First-principles data

We ran HSE06 on hexagonal Ti2NbCu3 [P-6m2] and found that its calculated band gap is 0.00 eV.